We ran r2SCAN meta-GGA on the (103) facet of Ta3W in P4/nmm, tetragonal and found that its γ_surf is 2.90 J m⁻². We ran r2SCAN meta-GGA on the (110) facet of Fe2CoNi in Fm-3m, cubic and found that its γ_surf is 2.12 J m⁻². When the (001) surface of CoZn2Sn in P42/mnm (no spin) is calculated with GGA-PBEsol, the γ_surf is 1.18 J m⁻². When the (110) facet of CuAl2O4 in I4_1/amd, tetragonal is calculated with r2SCAN meta-GGA (remark: may be polar), the γ_surf is 1.59 J m⁻². When the (010) surface of Ni2BeSi in P21 (no spin) is calculated with r2SCAN meta-GGA, the γ_surf is 2.06 J m⁻². When the (100) facet of HfTi3Fe2Pd3Sn4 in P4_2mc, tetragonal is calculated with r2SCAN meta-GGA, the γ_surf is 1.66 J m⁻². When the (010) facet of MnAl3N4 in Cm, monoclinic is calculated with r2SCAN meta-GGA, the γ_surf is 2.19 J m⁻². We ran GGA-PBEsol on the (11-22) facet of Nb4V3Mn11 in P-3m1, trigonal and found that its γ_surf is 3.22 J m⁻².